Computed values

compound	case	functional	remark	Cl 2p3/2 binding energy shift relative to Cl bonded to Si in gas-phase Si2Cl6 (work function of the adsorbate-free surface added) [eV]
bare Ru(0001)	Cl atom (in Cl2Si; bonded to Si, and to Ru of the surface) of reacted Si2Cl6 (split into ClSi (on Ru), 3 × Cl (on Ru) and Cl2Si (on Ru)), coverage 0.99 per nm²	RPBE ΔSCF on r²SCAN+rVV10 geometries	not checked against measurements; other products may be lower	-2.40